- the gas-phase dissociative electron attachment e⁻ + acnac → CH3C(O)CHC(CH3)N⁻ + CH3, parent molecule: the neutral radical of the 4-methylamino-3-penten-2-onato ligand: B2GP-PLYP-D3(BJ)//ωB97X-D3(BJ) (remark: not checked against measurements) thermochemical threshold energy at 0 K 0.66 eV
- dissociative attachment process e + ZnCl(OCH2CF3) → Cl⁻ + Zn(OCH2CF3) in the gas phase: r2SCAN-D4//ωB97X-D3(BJ) (remark: not checked against measurements) thermochemical threshold energy at 0 K 0.84 eV